According to r2SCAN+U+rVV10, CsLaNiBr$_{6}$ (P312, No. 149) has an ab-plane hole mass of 6.3 m_0 and an effective hole mass along the crystallographic c axis of 12 m_0.

According to r2SCAN+rVV10, C2H8MnN10 (P21) has a hole effective mass m$_{h}$* at 5° from [100] of 5.8 m_0, a hole mass 5° off the ab-plane normal of 11 m_0 and a hole effective mass along b of 16 m_0.

At the r2SCAN level, K$_{2}$AgNbO$_{4}$ (I-4, No. 82) shows an ab-plane hole mass of 5.4 m_0 and an effective hole mass along the crystallographic c axis of 2.1 m_0.

According to r2SCAN, Rb$_{2}$Co$_{3}$S$_{4}$ (Ibam, No. 72) has a m*$_{h}$,a of 6.8 m_0 and a hole effective mass along b of 12 m_0.